Simulation summary

[r2SCAN+U] Co2(SeO3)F2 (Pnma, orthorhombic): B/G ratio = 1.91, P-wave velocity VP = 5.35 km/s, shear wave velocity = 2.97 km/s, mean sound velocity vm = 3.31 km/s, θD = 428 K, κ_min = 1.2 W m-1 K-1
[r2SCAN] Ca2Pt5P2 (P4/mmm, tetragonal) (remark: metallic, and in good metals electrons carry most of the heat): B/G ratio = 2.70, P-wave velocity VP = 4.21 km/s, shear wave velocity = 2.09 km/s, mean sound velocity vm = 2.35 km/s, θD = 274 K, κ_min = 0.72 W m-1 K-1